* Sr4VTaO8 in #65: DFT (r2SCAN) magnetic moment per atom 0.00 μB per atom
* ordered In0.5GaAl0.5O3 in #146, uniaxially strained by +1% along [1-100], zero transverse strain: DFT (PBEsol) electron effective mass 0.24 m₀
* Lu3Sc5Se in P-62m: DFT (r2SCAN) volume 24.7 Å³/atom
* PbFeO2 in #123: DFT (PBEsol) electronic density of states near the Fermi level (within about 0.2 eV) 0.544 states/eV per atom, average band velocity magnitude at E_F 3.168 10⁵ m/s, spin polarization around the Fermi energy -71.80 %, maximum spin magnetic moment on a single atom 2.942 μ_B
* Zr3Mn3Bi2 in R32: SevenNet-0 (machine-learned potential) wavenumber of the lowest-lying optical phonon at the Brillouin zone centre (negative if imaginary) 67.37 cm⁻¹
* Al3InN4 in Cm, -1.5% uniaxial strain along [010]: DFT (PBEsol) calculated minimum direct band gap 2.138 eV
* C3Si in P-4m2, +2% biaxial strain in the (001) plane: DFT (PBEsol) lattice parameter along the a axis 2.838 Å, cell parameter along the c axis 4.062 Å, density 3.254 g cm⁻³, ⟨d_NN⟩ 1.705 Å, min. Si–1NN distance 1.838 Å, longest Si–X distance (X = first-shell neighbor) 1.838 Å
* CaPbTi2O6 in #25: PBE+U (remark: doubtful: it relaxed to a cell whose proportions differ from the given one's by over 8%) electron effective mass 0.79 m₀
* YAl2 in Fd-3m: DFT (r2SCAN) lattice parameter along the a axis 7.849 Å, density 3.925 g cm⁻³, ⟨d_NN⟩ 2.935 Å [observed: a = 7.843 Å (Cu2Mg type), density = 3.933 g/cm³ (X-ray density)]
* ordered In0.5Al0.5N in #33: DFT (PBE) volume 13.1 Å³/atom
* zirconium disulfide, free-standing 2D crystal, uniaxial Δa/a_0 = -0.75%, with a the shortest lattice vector: DFT (LDA) ⟨d_NN⟩ 2.524 Å, separation of the outermost nuclei along the surface normal 2.891 Å, min. Zr–1NN distance 2.524 Å, longest Zr–X distance (X = first-shell neighbor) 2.529 Å, transverse in-plane strain ε_trans 0.141 %
* ordered PbHf0.5Ti0.5O3 in #87: DFT (PBE) (remark: doubtful) electron effective mass 0.90 m₀
* PtNi2Al3 in #42, under uniaxial strain of -2.4% in the [100] direction: DFT (r2SCAN) volume 13.2 Å³/atom
* YSc2GaN4 in #8: DFT (PBE) (remark: doubtful: it includes the strain energy of another functional's geometry) E_f -1.31 eV atom⁻¹
* GaAl2As3 in P3m1, -1.2% biaxial strain in the (0001) plane: DFT (r2SCAN) wavenumber of the lowest-lying optical phonon at the Brillouin zone centre (negative if imaginary) 63.58 cm⁻¹
* rubidium aluminate in #227: DFT (LDA) (remark: doubtful) hole conductivity effective mass (directional harmonic mean) 1.410 m₀
* HfGe2SiO8 in #3: DFT (PBE) density 6.804 g cm⁻³, ⟨d_NN⟩ 1.841 Å, lattice parameter along the a axis 4.542 Å, lattice parameter b 5.318 Å, cell parameter along the c axis 4.860 Å, angle β between the conventional lattice vectors a and c 93.81 °
* ordered Sn0.5Ge0.5O2 in #119, under uniaxial strain of +1.2% in the [001] direction: HSE06@PBE calculated minimum direct band gap 3.102 eV
* C49-titanium disilicide, +1% isotropic strain within the (010) plane: DFT (PBE) longest Si–X distance (X = first-shell neighbor) 2.824 Å, (010) out-of-plane strain -0.625 %
* ordered WS1.25Se0.75 in #156, ε_biax = -3% in the (0001) plane, all other strains zero: PBE+D3(BJ) calculated minimum direct band gap 1.621 eV
* ordered Hf0.5Zr0.5GeO4 in #12: DFT (PBE) volume 11.4 Å³/atom
* zirconium monosilicide in #225, in the ZrAs lattice: DFT (PBE) second-order elastic constant C44 23.18 GPa
* Li2RhGa in #216, -3% isotropic strain within the (001) plane: DFT (PBEsol) calculated energy band gap 0.00 eV
* Sr3O2S in #164: MACE-MPA-0+D3(BJ) (machine-learned potential) E_f -2.67 eV atom⁻¹
* Se in Pm-3m: SevenNet-l3i5 (machine-learned potential) aggregate compressional wave velocity V_P 3.947 km s⁻¹, speed of sound (shear waves, polycrystal) 1.313 km s⁻¹, θ_D^el 157.3 K [observed: Se (amorphous): longitudinal speed of sound = 1.84 km/s (ultrasonic), transverse speed of sound = 0.96 km/s (290 K); Se (trigonal, P3121): Debye temperature = 151 K (measured at about half the Debye temperature)]
* In4As3P in P-43m: PET-OMat-S+D3(BJ) (machine-learned potential) wavenumber of the lowest-lying optical phonon at the Brillouin zone centre (negative if imaginary) 48.26 cm⁻¹
* ordered In0.5Ga0.5As in #166: DFT (PBEsol) (remark: without LO-TO splitting) highest phonon wavenumber at q = 0 (without LO–TO splitting) 148 cm⁻¹
* gallium nitride, +2% isotropic strain within the (0001) plane: SevenNet-l3i5 (machine-learned potential) strain energy per atom 11.20 meV/atom, average in-plane stress (σ_xx + σ_yy)/2 (tensile > 0) 7.387 GPa
* ordered Sn0.625Ge0.375 in #215: DFT (r2SCAN) electronic density of states near the Fermi level (within about 0.2 eV) 0.024 states/eV per atom
* Ag in R-3m: optB88-vdW calculated energy band gap 0.00 eV [observed: Ag (phase not stated): band gap = 0 eV (a metal, no gap)]
* TaNbO5 in #8: GW (G0W0 from PBE) calculated minimum direct band gap 4.359 eV
* Ba2CaV3O9 in #12: PBE+U volume 13.6 Å³/atom